Computed values

intermetallic TaCoIrNi [Pmmm, orthorhombic]
functional: hybrid DFT (HSE06)
remark: doubtful: it includes the strain energy of another functional's geometry
ΔEf: -0.42 eV atom⁻¹

HfNbO4 (hafnium niobium oxide) [C2/m, monoclinic]
functional: DFT-PBEsol
ΔEf: -3.06 eV atom⁻¹